Simulation summary

Within r2SCAN molecular dynamics, the recoil ejection of O from the surface of bare monoclinic HfO2(-111) (kick 25° from the outward normal at a random open azimuth to the O atom, which has 2 O-Hf bonds to the surface and is outermost, 1.31 nm² cell at 0 K) (remark: not checked against measurements) is found to have an outward kinetic energy left to the O once it has escaped (estimated after a recoil of 11.14 eV) of 0.21 eV, an outward kinetic energy left to the O once it has escaped (estimated after a recoil of 11.89 eV) of 0.84 eV and an outward kinetic energy left to the O once it has escaped (estimated after a recoil of 15.55 eV) of 3.82 eV.
The recoil ejection of O from the surface of initially bare TiN(100), then modified (N replaced by 2 O: 8.4 per nm²) (kick along the outward normal to the O atom, which has 2 O-Ti bonds to the surface and is outermost, 0.71 nm² cell at 0 K) was studied in r2SCAN molecular dynamics (remark: not checked against measurements), where its outward kinetic energy left to the O once it has escaped (estimated after a recoil of 11.01 eV) equals 0.38 eV and its outward kinetic energy left to the O once it has escaped (estimated after a recoil of 13.27 eV) equals 2.98 eV.
The recoil ejection of O from the surface of F/SiO2(101) (α-cristobalite, F coverage 4.9 nm⁻²) (kick 50° from the outward normal at a random open azimuth to the O atom, which has 2 O-Si bonds to the surface and lies 1.42 Å below the highest atom, 1.63 nm² cell at 0 K) was studied in r2SCAN molecular dynamics (remark: not checked against measurements), where its outward kinetic energy left to the O once it has escaped (estimated after a recoil of 14.05 eV) equals 0.18 eV and its outward kinetic energy left to the O once it has escaped (estimated after a recoil of 21.16 eV) equals 3.99 eV.